Task: estimate the r2SCAN+rVV10 result for the W monomer on Al(111) with a quarter of the first-layer atoms replaced by Zr (remark: the adatom is only metastable, as it can enter the surface; the adatom is metastable, as it's lower once it enters or rearranges the surface; functionals disagree on its spin; the added element's arrangement is assumed).
Answer: energy change on exchange with a surface atom -2.935 eV